Crystal  System  Functional  Remark  Isotropic C-13 hyperfine coupling of the atom with the most spin (charge state +2) [MHz]
carbon substituting for silicon with added fluorine close to the interface of SiO₂ with the (0001) and (000-1) faces of 4H-SiC  distance from interface 1 3.2 Å, within 4H-SiC, (0001) Si-face in contact with SiO₂  DFT-HSE06  one site in one model; this method missed its lab check  116.2